DFT results

hybrid DFT (HSE06) gives LiSr4B3N6 (100) in Im-3m (outermost layer half a layer of Sr, subsurface N, from the bulk band edges) (remark: The ionisation energy lies outside the usual range, so it may be wrong) an ionization potential of 2.01 eV.

r²SCAN with HSE06 band edges gives F replacing O in K2(OH)Br in P2_1/m (under the most favorable growth conditions for the defect) a formation energy with Fermi level in mid gap of 1.93 eV.

r²SCAN+rVV10 with HSE06 band edges predicts that N on Se's site in rock-salt CaSe in Fm-3m has an emission width at 300 K (electron capture at charge 0) of 0.53 eV.

r²SCAN+U+rVV10 gives NiCl2 in R-3m a calculated layer band gap of 3.19 eV and a calculated layer least direct gap within one spin of 3.98 eV.

hybrid DFT (HSE06) predicts that OsBr4 (010) in Pbca (outermost layer Br, subsurface Br and Os, from the bulk band edges) has an ionization potential of 6.68 eV.

r²SCAN with HSE06 band edges predicts that interstitial O in CaCu2O4 in I41/a (in equilibrium with the phases into which the crystal would decompose) has a formation energy with Fermi level at valence band top (charge +1) of 1.92 eV and a formation energy with Fermi level at valence band top (charge 0) of 2.67 eV.

PBE0 predicts that Nb replacing Zr paired with the F interstitial in monoclinic ZrO2 in P2_1/c (remark: Nb_Zr–F_i can rearrange into a lower defect; the host may rearrange around F_i(0); F_i can rearrange into a lower defect) has a binding energy (positive if they attract) (Nb_Zr(+1) + F_i(0) → Nb_Zr–F_i(+1)) of -0.03 eV.

hybrid DFT (HSE06) gives Na replacing Ca paired with Na replacing Ca in CaF2 in Fm-3m (remark: another spin is within 0.1 eV) a net spin moment (charge +1) of 1 μB and a net spin moment (charge 0) of 2 μB.

r²SCAN+U predicts that Fe2GeO5 (001) in P-1 (outermost layer 2 O, subsurface Fe and O) has a filled surface states above valence top of 0.33 eV and a tensile surface stress averaged over directions of 1.7 N/m.

r²SCAN with HSE06 band edges predicts that Al replacing Hf in perovskite CaHfS3 (under the most favorable growth conditions for the defect) (remark: further charges may be stable) has a formation energy with Fermi level at valence band top (charge +3) of -0.17 eV, a formation energy with Fermi level at valence band top (charge +1) of 1.25 eV and a formation energy with Fermi level at valence band top (charge -1) of 1.88 eV.

hybrid DFT (HSE06) gives N replacing O paired with the H interstitial in monoclinic HfO2 (remark: the host may rearrange around N_O–H_i(+5); N_O–H_i(+5) may not be converged) a transition level above valence band (+5/+2) of 0.98 eV and a transition level below conduction band (+5/+2) of 4.71 eV.

r²SCAN+rVV10 predicts that Cd(H2PO2)2 in C2/c has a layer thickness between outermost nuclei of 6.48 Å, a layer spacing in the crystal of 7.36 Å and a shortest contact between layers of 2.35 Å.

hybrid DFT (HSE06) gives a randomly substituted solid solution of CdZnTe (74.3% Cd) in F-43m a calculated band gap with spin-orbit coupling of 1.45 eV and a calculated gap bowing of 0.27 eV.

PBE0 predicts that Al replacing Hf paired with Mg replacing Hf in ordered Hf0.5Zr0.5O2 in Pc (ordered alloy structure) has a binding energy (positive if they attract) (Al_Hf(-1) + Mg_Hf(-2) → Al_Hf–Mg_Hf(-3)) of -0.07 eV.

DD-RSH-CAM predicts that Ni replacing Ba in rhombohedral BaTiO3 in R3m has a transition level above valence band (+2/+1) of 0.96 eV, a transition level below conduction band (+2/+1) of 4.26 eV, a transition level above valence band (+1/0) of 1.15 eV, a transition level below conduction band (+1/0) of 4.07 eV, a transition level above valence band (0/-1) of 4.90 eV and a transition level below conduction band (0/-1) of 0.32 eV.

r²SCAN+rVV10 with HSE06 band edges gives a missing Se atom in BaSb2Se4 in P2_1/c (4e site at (0.23, 0.16, 0.57), most favorable growth conditions for the defect) (remark: further charges may be stable) a formation energy with Fermi level in mid gap of 0.93 eV.